DFT results

r2SCAN on r2SCAN+rVV10 geometries gives a Cl atom (bonded to 3 Cu of the surface) of adsorbed atomic Cl on clean Cu(111) surface (coverage 1.14 per nm²) a Bader charge of Cl (ground state) of -0.54 e, a Bader charge of Cl (with the core hole, counting its charge) of -0.04 e and an adsorbate's gain of Bader electrons with the core hole (which overstates the charge transfer) of 0.49.
PBEsol gives a 3-atom Rh cluster on α-cristobalite SiO2(101) with 4.9 Cl per nm² (lowest form found, unreacted with the surface) (remark: the same calculation in r2SCAN+rVV10 missed its lab check; rests on an intact structure that is metastable against reacting with the surface; a cluster reacted with the surface in this method; the flat form may be barely stable, or a saddle; the heaped form may be barely stable, or a saddle) a binding energy per atom against isolated adatoms (positive if bound) of 0.72 eV, an energy to detach one atom as an isolated adatom of 1.39 eV, an energy per atom relative to the bulk metal of 3.70 eV and a binding energy per atom against free atoms (positive if bound) of 2.98 eV.
r2SCAN predicts that aluminum-site cobalt in CuAu-ordered AlAs2Ga (an ordered alloy) (remark: this charge state isn't settled) has a distance from the Co atom to its nearest neighbour, As (charge 0) of 2.35 Å and a displacement of the Co atom from the lattice site (charge 0) of 0.01 Å.
RPBE//r2SCAN+rVV10 gives the reaction MeSH → CH3S* + H* (by C-H scission; MeSH = methanethiol) on clean Mo(110) surface (1.12 nm² cell) (remark: r2SCAN+rVV10 missed its lab check on barriers) an activation barrier (from the adsorbed state) of 0.89 eV and a transition-state energy (relative to the separated reactants) of 0.02 eV.
scalar-relativistic CCSD(T) gives the isolated neutral Ag–Hg diatomic system (lowest electronic state found, relative to the separate atoms) (remark: not checked against measurements) an interaction energy (0.9 Å apart) of 489.2 eV, an interaction energy (1.1 Å apart) of 203.8 eV, an interaction energy (1.2 Å apart) of 134.2 eV, an interaction energy (1.3 Å apart) of 89.19 eV, an interaction energy (1.4 Å apart) of 59.26 eV and an interaction energy (1.5 Å apart) of 38.65 eV.
ωB97M-V//ωB97X-D3(BJ) predicts that the gas-phase dissociative electron attachment e⁻ + Hf(NEtMe) → Hf + NEtMe⁻ (remark: not checked against measurements; an atom's spin-orbit lowering may be too small) has a thermochemical threshold energy at 0 K of 3.26 eV.
transition-state theory on optB88-vdW//r2SCAN+rVV10 predicts that the reaction [C4H9S]* + MoOF4 → F* + [C4H9S]MoOF3* at a full inhibitor layer of butanethiol (bound by BuSH → C4H9S* + ½ H2; 5.6 per nm²), less one molecule per cell, on pristine TiN(100) (1.78 nm² cell, gas at 10 Pa) (remark: not checked against measurements; from a constrained structure, not a true saddle; in the adsorbed product the ligand only bridges to the surface; the adsorbed precursor is ionized, so this holds only at about one per cell; the product can fall back, so it assumes a further step that takes 1 s; the rate leaves out the wait in a deeper state, so may be far too fast; the reference layer relaxed to a lower form; the top may be a constrained point on the way into the layer; with estimated vibrations) has a log10 of the net rate per site in s⁻¹, ignoring competing reactions (250 °C) of 1.3, a log10 of the net rate per site in s⁻¹, ignoring competing reactions (400 °C) of -2.2 and a log10 of the net rate per site in s⁻¹, ignoring competing reactions (550 °C) of -4.3.
scalar-relativistic MP2 predicts that an isolated pair of neutral Fe and Bi atoms (lowest electronic state found, relative to the separate atoms) (remark: not checked against measurements; lacks spin-orbit coupling, which matters here) has an interaction energy (1 Å apart) of 196.5 eV, an interaction energy (1.1 Å apart) of 127.5 eV, an interaction energy (1.2 Å apart) of 81.84 eV, an interaction energy (1.3 Å apart) of 52.86 eV, an interaction energy (1.4 Å apart) of 32.82 eV and an interaction energy (1.6 Å apart) of 14.72 eV.
r2SCAN+rVV10 gives the reaction Si-O + NH3 → Si-NH2 + H-O of one molecule with one Si-O bond in amorphous MgSiO3 (at one 1.62 Å bond picked as typical, with the attacked Si bonded to 4 O, and the leaving O to 1 Si and 3 Mg at angles of 80°, 128° and 139° to the bond, at the transition state) (remark: a learned potential made the glass; other bonds change too; the highest of 3 saddles) a Bader charge of the attacked Si of 3.20 e, a Bader charge of the leaving O of -1.55 e, a Bader charge of the molecule's N of -1.53 e and a Bader charge of the transferred H of 0.64 e.
r2SCAN-D4//ωB97X-D3(BJ) gives H atom elimination from SbH2I upon gas-phase electron capture to leave the SbHI⁻ anion (remark: not checked against measurements) a thermochemical threshold energy at 0 K of 0.89 eV.
r2SCAN gives an O atom (bonded to 3 Al at 1.75 to 1.85 Å; 3.2 Å into the amorphous Al2O3 from the electrode's outer plane) in a stack of amorphous Al2O3 layer contacted on both sides by Mo(110) (remark: one small model of the interface; the stack has a lower, rebuilt form) a Bader charge of O (ground state) of -1.72 e and a gain of electrons on the atom with a core hole (in the bands within about 1 eV of the Fermi level) of 0.00.
scalar-relativistic MP2 gives an isolated pair of neutral Ti and Re atoms (lowest electronic state found, head-on collision, by centre-of-mass energy) (remark: not checked against measurements) a distance of closest approach (at 300 eV) of 0.836 Å, a distance of closest approach (at 1000 eV) of 0.624 Å and a distance of closest approach (at 3000 eV) of 0.4472 Å.
r2SCAN+rVV10//rev-vdW-DF2 gives the surface reaction SiF4_ads → SiF3_ads + F_ads on single-crystal Ru(0001) (remark: the same calculation in rev-vdW-DF2 missed its lab check; DFT didn't follow the whole path) an activation barrier from the adsorbed reactant of 0.53 eV and an energy of the transition state relative to the gas-phase reactant of 0.19 eV.
r2SCAN-D4//ωB97X-D3(BJ) gives the gas-phase electron-impact dissociative ionization CoF(CO) + e⁻ → CO⁺ + CoF + 2e⁻ (remark: not checked against measurements; a ground state's spin is unsure) a thermochemical threshold energy at 0 K of 16.31 eV.
r2SCAN-D4/SMD//B3LYP-D4 predicts that the Si–Si cleavage step in silicon wet etching by aqueous HF/acetic acid (cluster model Si(SiH3)2(OH)-SiH3) (3 further explicit waters, etchant at 1 mol/L, its parts already together, associative path) (remark: this method missed its lab check; the change with temperature is unreliable) has a log10 of the Eyring rate per bond in s⁻¹ (80 °C, 1 mol/L of preassociated etchant) of -1.7.
ωB97M-V/SMD//B3LYP-D4 gives the second saddle point along the reaction coordinate for Ge–Si cleavage by H2F3⁻ in water (SiGe modeled as a Ge(SiH3)(OH)2-SiH3 cluster) (3 further explicit waters, etchant at 1 mol/L, direct path with no adduct; at this point: 2 H transfers) an intrinsic atomic orbital charge on the central Ge of 1.39 e and an intrinsic atomic orbital charge on the leaving Si of -0.11 e.
r2SCAN+rVV10 gives acetylacetone (enol) adsorbed on non-crystalline Ta2O5 with 4.7 surface OH groups per square nanometer (1.27 nm² cell) (remark: not checked against measurements; one patch of a glass that a learned potential made; the slab has a lower form) a molecular adsorption energy (negative if bound) of -1.36 eV.
r2SCAN on r2SCAN+rVV10 geometries predicts that an O-site vacancy at the (010)-plane 180° domain wall in Pca2₁ orthorhombic Hf0.5Zr0.5O2 (with the tetragonal pattern reversed and the polar layers in register, which is locally Pbca, cations ordered in planes that alternate along c, at +1% biaxial strain across the polar axis, charge 0, defect at (0.25, 0.75, 0.25) of the non-polar parent's cell, 3-fold O site, one defect per 53 Å² of wall, wall moving with oxygen crossing the cation plane) (remark: not checked against measurements) has a barrier for the wall to step through the defect (easier direction) of 0.768 eV, a barrier for the wall to step through the defect (harder direction) of 0.823 eV, a highest overall climb for the wall to pass the defect (easier direction) of 0.857 eV, a highest overall climb for the wall to pass the defect (harder direction) of 0.868 eV and a barrier for the same area of wall without the defect of 0.820 eV.
PBEsol gives GaLa3 [Pm-3m] (r2SCAN structure) (remark: the lattice has imaginary phonons at 295 K in one or more functionals) a mean Fermi velocity of 4.02 ×10⁵ m/s.
rev-vdW-DF2//r2SCAN+rVV10 gives (cyclopentadienyl)tris(dimethylamido)hafnium adsorbed on a full inhibitor layer of hexafluoroacetylacetone (enol) (bound by Hhfac + NH2* → C5HO2F6* + NH3; 1.7 per nm²), less one molecule per cell, on amorphous Si3N4 with 4.3 NH2 and 4.3 NH per nm² (1.16 nm² cell) (remark: not checked against measurements; one patch of a glass that a learned potential made; the slab has a lower form) a molecular adsorption energy (negative if bound) of -0.97 eV.
CCSD(T)//ωB97X-D3(BJ) predicts that the gas-phase dissociative electron attachment e⁻ + Si(SiH3)F3 → SiF3 + SiH3⁻ (remark: not checked against measurements) has a thermochemical threshold energy at 0 K of 2.18 eV.
PBEsol gives vacancy-mediated molybdenum diffusion on the iridium sublattice in iridium (path: the lowest for long-range travel) a migration barrier of 2.98 eV.
binary-encounter-Bethe (BEB) theory on Hartree-Fock orbitals with an ωB97M-V threshold gives gaseous RhCp(NH3) (name: ammine(cyclopentadienyl)rhodium) (remark: not checked against measurements; Hartree-Fock's electronic state may differ from DFT's) a peak total electron-impact ionization cross section of 21.4 Å² and an electron energy at the peak of the ionization cross section of 72 eV.
B2GP-PLYP-D3(BJ)//ωB97X-D3(BJ) predicts that gas-phase PdO(OH) fragmenting into Pd(OH) and atomic oxygen (remark: not checked against measurements) has a bond dissociation energy at 0 K of 2.54 eV.